Calculated properties

According to r2SCAN, SnSi3O8 (Cmmm) (+2.25% shear strain between [010] and [001]) has a hole mass (harmonic mean over directions) of 1.367 m_e, an energy relative to the unstrained cell of 1.828 meV/atom and a shear stress of 2.948 GPa.

At the PBEsol level, Zn6S5Se (P3m1) (-1.5% biaxial strain in the (0001) plane) shows a calculated band gap of 1.51 eV.

According to r2SCAN+rVV10, TiHf2C2N (P3m1, No. 156) has a density of states within about 0.2 eV of the Fermi level of 0.195 states/eV per atom.

At the SevenNet-l3i5 (machine-learned potential) level, a sheet of TiSTe (-1% biaxial strain in its plane) (remark: without LO-TO splitting) shows a top optical phonon of 316 cm⁻¹.